Calculated properties

Within HSE06-D3(BJ)//r²SCAN+rVV10, the etch step (*Ge)(*Si)(*SiCl)GeCl + Cl(g) → (*Si)(*SiCl)GeCl2 + *Ge• (Cl• breaking the Ge-Ge back bond) on Si$_{0.5}$Ge$_{0.5}$(100) 2×1 with a single Cl bonded to each dimer atom (at a site where one Ge atom starts bonded to Cl at 2.16, Si at 2.41, Si at 2.47, Ge at 2.44 Å, 1.22 nm² cell) (remark: not checked against measurements; its electronic state is in doubt; one random arrangement of the alloy; other bonds change too; without the halogen atom's spin-orbit coupling) is found to have a reaction energy relative to the separated reactants of -1.18 eV.